AlIn2Se4 (P-421m) by PBEsol -> calculated band gap 0.00 eV
InPt3 (I4/mmm) by LDA+SOC -> calculated band gap 0.00 eV [measured: InPt3 (Cu3Au type, Pm-3m): band gap = 0 eV (a metal, no gap)]
Co4MoNb5 (P4/mmm), (001)-plane biaxial strain: -1.5% by WC -> calculated band gap 0.00 eV
PbRb2Se2O8 (R-3m) by DSH -> calculated band gap 7.07 eV